## trigonal Te (P3121), (10-11) surface, 5.3 Å film
PBEsol results
remark: doubtful
minimum nearest-neighbour distance: 2.600 Å

## NiZrHfP (P2₁/m)
PBE results
minimum nearest-neighbour distance: 2.306 Å

## SiGeO₄ (P2₁)
r2SCAN results
minimum nearest-neighbour distance: 1.601 Å

## SnSiO4 (C2)
PBE results
minimum nearest-neighbour distance: 1.629 Å

## wolframite-type scandium tantalate (P2/c)
PBE results
minimum nearest-neighbour distance: 1.911 Å

## KSb₂ (C2/m)
r2SCAN results
minimum nearest-neighbour distance: 2.848 Å

## MgSr₂B₂O₆ (C2/m)
PBEsol results
minimum nearest-neighbour distance: 1.375 Å

## Nb₃TaAsP₃ (Cm)
PBEsol results
minimum nearest-neighbour distance: 2.494 Å

## Cu₂NbTi (P2/m)
PBEsol results
minimum nearest-neighbour distance: 2.637 Å

## WP2 (C2/m)
PBE results
minimum nearest-neighbour distance: 2.200 Å

## Pt4InSb (C2/m)
PBEsol results
minimum nearest-neighbour distance: 2.662 Å

## BeCd4Se2Te3 (Cm)
r2SCAN results
minimum nearest-neighbour distance: 2.221 Å